At the r2SCAN meta-GGA level, Co-site Al in B2 CoGa (1 of 16 replaced) (remark: doubtful) shows a near-Fermi-level density of states (DOS, window half-width ≈ 0.4 eV) of 0.396 states/eV per atom, a DOS spin polarization near E_F of 18.06 %, a total spin moment per cell of 6.186 μ_B and a maximum spin magnetic moment on a single atom of 1.131 μ_B.